formula & space group & method & remark & formation energy [eV/atom] \\
\hline
Ga2SeS & P-3m1 & rev-vdW-DF2 & - & -0.63 \\
Pt$_{6}$CdAl & P4/mmm, No. 123 & DFT-PBEsol & - & -0.44 \\
Sb$_{2}$AsTe & R$\bar{3}$m, No. 166 & r²SCAN+SOC & doubtful: it includes the strain energy of another functional's geometry & 0.07 \\
C15 TaV2 & Fd-3m & DFT (r2SCAN) & - & -0.12 \\
SnPt$_{2}$O$_{6}$ & C2/m, No. 12 & DFT (r2SCAN) & doubtful: it includes the strain energy of another functional's geometry & -0.97 \\
Zr$_{2}$WCr$_{2}$Mo & C2/m, No. 12 & RPA@r²SCAN & - & -0.09 \\
Pb3Sn3S4Se2 & C2/m & DFT-PBEsol & - & -0.49 \\
NbCr3CN3 & P3m1 & DFT (r2SCAN) & - & -0.43 \\